At the r2SCAN+rVV10 level, MoCl5 adsorbed on NH2-terminated α-cristobalite SiO2(101) (4.9 NH2/nm²) (1.63 nm² supercell) (remark: not checked against measurements; the slab has a lower form; the surface is metastable, as it has a lower form) shows an energy of molecular adsorption, with negative values meaning bound of -1.60 eV.